Ni2Ta4S7O5 in Amm2, #38 by r²SCAN (remark: doubtful: the cell and its end members may not have kept one structure) -> energy of mixing from NiTa2O6 and NiTa2S6 in the P42/mnm structure 107.6 meV/atom